formula & system & functional & remark & result \\
\hline
clean TiN(100) & reaction phenol → C6H5O* + H* (by C-H scission, with the H going to the surface's N), A = 1.16 nm² per cell & r²SCAN+rVV10 & - & H-N distance at the transition state (a bond that the reaction forms) 1.24 Å; C-H distance at the transition state (a bond that the reaction breaks) 1.50 Å; lower bound on the transition state's imaginary frequency 1108 cm-1 \\
α-cristobalite SiO2(101) with 4.9 single silanols per nm² & reaction O-H* + SiMe3(OMe) + NH3 → O-SiMe3* + MeOH + NH3 (first ligand exchange), 1.63 nm² cell & r²SCAN+rVV10 & the saddle covers only a later part of the step & H-N distance at the transition state (a bond that the reaction forms) 1.02 Å; H-O distance at the transition state (a bond that the reaction forms) 1.13 Å; Si-O distance at the transition state (a bond that the reaction forms) 1.82 Å; N-H distance at the transition state (a bond that the reaction breaks) 1.38 Å; O-H distance at the transition state (a bond that the reaction breaks) 3.05 Å; Si-O distance at the transition state (a bond that the reaction breaks) 1.87 Å \\
β-Si3N4(0001) surface with 6.0 NH2/nm² and 6.0 NH/nm² & reaction N-SiH(NMe2)2* + NH3 → N-SiH(NH2)(NMe2)* + HNMe2 (co-reactant's ligand exchange; following N-H* + SiH(NMe2)3 → N-SiH(NMe2)2* + HNMe2; the grafted Si is bonded to one NH of the surface), A = 1.50 nm² per surface cell & r²SCAN+rVV10 & - & H-N distance at the transition state (a bond that the reaction forms) 1.36 Å; Si-N distance at the transition state (a bond that the reaction forms) 1.90 Å; N-H distance at the transition state (a bond that the reaction breaks) 1.23 Å; Si-N distance at the transition state (a bond that the reaction breaks) 2.04 Å; lower bound on the transition state's imaginary frequency 1143 cm-1 \\